Simulation summary

- Ge at the Σ3 (111)[1-10] symmetric tilt grain boundary of bcc Mo, Γ = 1/0.69 atoms/nm²: RPBE (remark: the same calculation in r2SCAN missed its lab check) segregation energy from a substitutional site in bulk Mo (negative if bound) (most stable site) -0.77 eV
- copper at the coincidence-lattice interface between the (001) faces of Mo and TiN, most compressed Mo site, solute density 1/0.79 nm⁻², coincidence cell 8:9, twist 45°, ε(TiN) = -0.7%, -0.7%: DFT (r2SCAN) (remark: not checked against measurements; an idealized interface, with no sites tried inside the TiN) segregation energy from a substitutional site in bulk Mo (negative if bound) -0.70 eV